Calculated properties

With r²SCAN, we obtain for LaNiSi2 in Cmcm, No. 63 a superconducting gap Δ of 0.070 meV, a London magnetic penetration depth of 54 nm, a superconducting coherence length of 1100 nm, a phonon-enhanced Sommerfeld coefficient of 5.8 mJ/(K² mol of formula units), a spin-summed density of states at the Fermi energy of 0.43 per eV per atom and an unscreened plasma energy ħω_pl of 4.3 eV.

With r²SCAN+U, we obtain for NdFe3(BO3)4 in R32 an rms vibrational amplitude of neodymium in the c direction at 298 K of 0.086 Å, a Nd RMS displacement ⊥ c at 298 K of 0.085 Å, an rms vibrational amplitude of iron in the c direction at 298 K of 0.074 Å, a Fe RMS displacement ⊥ c at 298 K of 0.067 Å, an rms vibrational amplitude of boron in the c direction at 298 K of 0.083 Å and a B RMS displacement ⊥ c at 298 K of 0.069 Å.

With r²SCAN, we obtain for YO in R-3m, No. 166 an average phonon frequency of the Y atoms of 161 cm-1 and an average phonon frequency of the O atoms of 374 cm-1.

With r²SCAN+rVV10, we obtain for Ag2TeS in Cmc21, No. 36 a calculated electronic band gap Eg with SOC included of 0.00 eV.

Calculations on NaAlW2O8 in C2/c, No. 15 with r²SCAN yield an E_coh (SOC) of 6.06 eV per atom.

With r²SCAN+U+rVV10 and HSE06, we obtain for CsCrCl3 in C2/c, No. 15 an electronic part of the relative permittivity (εel) of 2.96, an ionic dielectric constant of 3.43, a refractive index (RI) of 1.72, a birefringence Δn of 0.075, a normal-incidence reflectance below the band gap of 0.070 and an electronic polarizability of 12.9 Å³ per formula unit.

Calculations on Mn6OF11 in Cm, No. 8 with r²SCAN+U (remark: without LO-TO splitting) yield a top zone-centre optical mode of 588 cm-1.

With r²SCAN and HSE06, we obtain for K3Gd(BH4)6 in P21/c a wavenumber of the most intense infrared band of 2304 cm-1, an absolute infrared intensity of the most intense band of 879 km/mol, an IR intensity summed over all modes of 12589 km/mol and a maximum polar LO phonon wavenumber of 2502 cm-1.

Calculations on Na3BS3 in C2/c, No. 15 with r²SCAN yield a max. phonon frequency of 842 cm-1, a highest longitudinal-optic mode frequency at the Brillouin zone centre of 842 cm-1, a mean vibrational frequency of 247 cm-1, a first-moment Debye temperature of 473 K, a largest gap in the vibrational density of states (VDOS) of 284 cm-1 and a phonon zero-point energy EZP of 45.9 meV atom⁻¹.

With r²SCAN+rVV10, we obtain for Sr3LaP3 in P213, No. 198 (calculated at 300 K) a 3rd-order/2nd-order force ratio in percent for thermal displacements with classical statistics of 16, a four-phonon scattering as a percentage of all scattering of heat-carrying phonons of 7 and a 100 × κC/(κP + κC) of 13.

Calculations on argyrodite Ag7PS6 with r²SCAN yield a low-frequency dielectric constant of 15.8.

With HSE06 with spin–orbit coupling, we obtain for conduction electrons in quartz-type GeO2 a largest ratio of power factor to scattering time at 300 K of 2.7 ×10¹⁰ W/(m K² s), a largest ratio of power factor to scattering time at 600 K of 7.4 ×10¹⁰ W/(m K² s) and a largest ratio of power factor to scattering time at 900 K of 13 ×10¹⁰ W/(m K² s).